DFT results

## polar orthorhombic hafnia in Pca21, Lu replacing Hf (Lu_Hf), charge +1, spin 1, about C1 symmetry, nucleus: Hf with 7 O at 2.05 to 2.21 Å, 2.16 Å from the atom with the most spin
DD-PBE0 on HSE06 geometries results
remark: a lower, rearranged state exists; the electron may be partly the host's own
atomic spin population (Voronoi partitioning): -0.018 electrons